compound; symmetry; system; method; remark; result
GePbS6Se2Zr2; Cm; -0.5% biaxial strain in the (100) plane; r²SCAN+D3(BJ); -; "strain energy per atom 0.332 meV/atom; average in-plane stress (tensile positive) -0.444 GPa"
Co2SbAsS2; P21; +1% uniaxial strain along [001]; r²SCAN+rVV10; -; "strain energy per atom 1.411 meV/atom; uniaxial normal stress (compression negative) 2.920 GPa"
Al3AsInN3; R3m; -0.75% biaxial strain in the (0001) plane; MACE-MPA-0 (machine-learned potential); -; "strain energy per atom 1.148 meV/atom; average in-plane stress (tensile positive) -1.706 GPa"
PbS2 (lead(IV) sulfide); I4/mcm; +3.6% uniaxial strain along [100]; PBEsol; -; "strain energy per atom 3.462 meV/atom; uniaxial normal stress (compression negative) 1.369 GPa"
low cristobalite (silicon dioxide); -; +2% biaxial strain in the (100) plane, other dimensions held; BKS (force field); -; "strain energy per atom 1.693 meV/atom; average in-plane stress (tensile positive) 0.977 GPa"
ordered As2Se1.5Te1.5; Cm; -1% biaxial strain in the (100) plane; PET-OMAD-S+D3(BJ) (machine-learned potential); -; "strain energy per atom 1.255 meV/atom; average in-plane stress (tensile positive) -0.823 GPa"
K4InI3Br2; C2/m; +3% uniaxial strain along [010], other dimensions held; SevenNet-l3i5+D3(BJ) (machine-learned potential); -; "strain energy per atom 3.460 meV/atom; uniaxial normal stress (compression negative) 0.864 GPa"
F6GaInKNa; F-43m; +3% shear strain between [001] and [110]; PET-OMat-S+D3(BJ) (machine-learned potential); -; "strain energy per atom 0.678 meV/atom; τ 0.500 GPa"
zinc-blende gallium antimonide; F-43m; +2.4% biaxial strain in the (111) plane; r2SCAN; -; "strain energy per atom 11.79 meV/atom; average in-plane stress (tensile positive) 2.678 GPa"
Co2DyTi2; I4/mmm; +1.5% uniaxial strain along [100], other dimensions held; SevenNet-0 (machine-learned potential); doubtful: it relaxed to a cell whose proportions differ from the given one's by over 8%; "strain energy per atom 1.883 meV/atom; uniaxial normal stress (compression negative) 2.384 GPa"
Al2InNP2; I-4m2; +2.25% shear strain between [100] and [001]; PBEsol; -; "strain energy per atom 1.422 meV/atom; τ 1.144 GPa"
ordered Sn0.125Ge0.25Si0.625; P-42m; -1% uniaxial strain along [001]; r2SCAN; -; "strain energy per atom 0.812 meV/atom; uniaxial normal stress (compression negative) -1.107 GPa"
Bi2Ca2SSr2; I4/mmm; -4.5% uniaxial strain along [001], other dimensions held; PBEsol; -; "strain energy per atom 20.48 meV/atom; uniaxial normal stress (compression negative) -4.746 GPa"
Ba2Nb2O7; C2/m; -3% uniaxial strain along [010]; LDA; -; "strain energy per atom 0.665 meV/atom; uniaxial normal stress (compression negative) -0.332 GPa"
monoclinic Cu2GeS3; Cc; +1.5% biaxial strain in the (010) plane, other dimensions held; PBEsol; -; "strain energy per atom 4.794 meV/atom; average in-plane stress (tensile positive) 2.763 GPa"
O6PbSrTe; P312; +3% shear strain between [0001] and [11-20]; r²SCAN+rVV10; -; "strain energy per atom 1.687 meV/atom; τ 1.178 GPa"